Computed values

We ran DFT-LDA on Y<sub>2</sub>ScInAlN<sub>5</sub> (Imm2) (remark: doubtful: it includes the strain energy of another functional's geometry) and found that its mixing energy relative to Sc<sub>3</sub>InAlN<sub>5</sub> and Y<sub>3</sub>InAlN<sub>5</sub> in the Imm2 structure is 10.29 meV per atom.